First-principles data

compound & case & functional & remark & adsorption energy of the intact molecule, negative when bound [eV] \\
\hline
pristine Ru(0001) & bis(cyclopentadienyl)ruthenium adsorbed on a full inhibitor layer of butanethiol (bound by BuSH → C4H9S* + ½ H2; 5.7 per nm²), less one molecule per cell,, 1.57 nm² supercell & r2SCAN+rVV10 & not checked against measurements & -0.58 \\